Formula, Space group, System, Theory, Remark, Result
bare W(110), -, "tetrakis(dimethylamido)hafnium adsorbed on a full inhibitor layer of methanethiol (bound by MeSH → CH3S* + ½ H2; 8.1 per nm²), 1.48 nm² cell", transition-state theory on r2SCAN+rVV10, not checked against measurements; with estimated vibrations, Arrhenius desorption activation energy of the intact molecule at 250 °C 0.68 eV; base-10 logarithm of the Arrhenius A factor for non-dissociative desorption in s⁻¹ at 250 °C 19.1; base-10 logarithm of the rate constant for desorption of the intact molecule in s⁻¹ at 150 °C 10.9; base-10 logarithm of the rate constant for desorption of the intact molecule in s⁻¹ at 250 °C 12.5
a shorted capacitor of tetragonal (P4mm) PbTiO3 (001) between SrO-ended SrRuO3(001) electrodes, -, "17 cation planes thick, ending in TiO2, cubic perovskite SrRuO3 strained to fit the film, abrupt single-domain model, with Hf in place of all the outermost cations at its top interface, polarized away from the top interface", PBEsol on r2SCAN+rVV10 geometries, "not checked against measurements; sensitive to spin; carriers spilled into the film in r2SCAN+rVV10, so barriers and fields reflect a pinned band edge, not the interface; sensitive to spin in the reference capacitor; carriers spilled into the film in r2SCAN+rVV10, so barriers and fields reflect a pinned band edge, not the interface in the reference capacitor", top-interface n-type SBH change from its stoichiometric value -0.37 eV
polar orthorhombic Hf0.5Zr0.5O2 (space group 29) with cation-site Y at 6.25% and compensating O vacancies on 1.56% of the O sublattice, -, "film constrained in plane to the (111) net of the polar phase, biaxially strained by +3%, own lowest-energy orientation, alloy modeled by one Hf15Zr15Y2O63 SQS", r2SCAN+rVV10, -, mean qB(Y) 2.25 e; mean qB(Hf) 2.73 e; mean qB(Zr) 2.69 e; mean qB(O) -1.36 e
amorphous ternary oxide containing indium and zinc in a mole ratio of 5 to 1, -, "In atom (bonded to 5 O; to 6 O without the defect; 2.62 Å from the defect) at an O vacancy holding one H (charge +1; as H on metal; the missing O was bonded to 4 In and 1 Zn; nearest metals Zn at 1.9 Å, In at 2.4 Å, In at 2.6 Å, In at 2.8 Å and In at 2.8 Å)", HSE06 on r2SCAN geometries, "such values missed their lab check, which had only other elements; a learned potential made the glass", quadrupole coupling constant C_Q of ¹¹⁵In -201 MHz
monoclinic HfO2, P21/c, "interstitial As, in the growth that favours it most, with chemical potentials relative to the elements of 0 eV for As", r2SCAN with HSE06 band edges, a lower state may be missing; an unsure finite-size correction; not checked against measurements, defect formation energy at the valence band maximum (q = +5) -5.47 eV; defect formation energy at the valence band maximum (q = +4) -3.83 eV; defect formation energy at the valence band maximum (q = +3) -3.46 eV; ΔHf (EF = E_VBM + Eg/2) 5.07 eV
copper, Fm-3m, "Mo_Cu-H_i pair, 108 atoms in the defect-free supercell", r2SCAN, -, pair separation r(Mo–H) for the most stable structure identified 1.87 angstrom
the reaction CH3OH* → CH2OH* + H* on N-terminated ε-TaN(10-11), -, -, r2SCAN+rVV10//rev-vdW-DF2, the same calculation in rev-vdW-DF2 missed its lab check, Ea from the adsorbed reactant 0.81 eV; apparent activation energy relative to the gas-phase reactant -0.85 eV
interstitial Al in amorphous SiO2, -, "charge +3 e, most stable site in each amorphous cell, cell-averaged", r2SCAN, this method missed its lab check; a learned potential made the glass, "d_min(Al–X), X = any neighbouring atom 1.70 angstrom"
amorphous ternary oxide containing indium and gallium in a mole ratio of 1 to 2, -, "O atom (bonded to 2 In and 1 Ga; 2.84 Å from the defect) at an O vacancy (charge +2; the missing O was bonded to 2 In and 1 Ga; nearest metals Ga at 2.1 Å, In at 2.4 Å, In at 2.7 Å, Ga at 3.0 Å and Ga at 3.4 Å)", r2SCAN, "not checked against measurements; a learned potential made the glass; without the cell's charged background, about 0.2 eV higher per unit of positive charge; with the core hole its sign may differ", "O 1s BE shift (initial state only) vs. mean O BE of the defect-free film 0.55 eV; O 1s BE shift (initial state only, same atom, defective minus pristine) 0.44 eV"
4-atom W nucleus on F-covered α-Al2O3(0001) with an areal density of 15.3 bridging F atoms per nm², -, "lowest-energy structure found, unreacted with the surface", PBEsol, the same calculation in r2SCAN+rVV10 missed its lab check, "binding energy per atom relative to isolated adatoms (positive = bound) 4.34 eV; detachment energy of one atom to an isolated adatom 6.14 eV; energy per metal atom referenced to the bulk phase of the metal 4.79 eV; per-atom atomization energy of the supported cluster, to free atoms and the bare surface 4.36 eV; ΔE of fission into supported clusters of size 2 and 2 6.60 eV"
alpha-quartz SiO2, P3221, "C on Si's site next to interstitial Cu, charge 0, spin 1/2, about C2 symmetry, nucleus: O with 1 Si at 1.58 Å and 1 Cu at 1.78 Å, 1.78 Å from the atom with the most spin, mean of 2 alike", HSE06, -, smallest-magnitude principal value of the ¹⁷O hyperfine tensor -18.3 MHz; principal component of A(¹⁷O) with the second-largest magnitude -19.1 MHz; largest-magnitude principal value of the ¹⁷O hyperfine tensor -57.6 MHz; core correction A1c to the ¹⁷O Fermi-contact hyperfine coupling 9.86 MHz
ferroelectric orthorhombic zirconium(IV) oxide, -, substitutional Li on the Zr site, HSE06, -, "r_min(Li–O), charge state q = +1 1.95 angstrom; Li off-site displacement, q = +1 0.53 angstrom; r_min(Li–O), charge state q = 0 1.87 angstrom; Li off-site displacement, q = 0 0.53 angstrom; r_min(Li–O), charge state q = -1 1.95 angstrom; Li off-site displacement, q = -1 0.33 angstrom"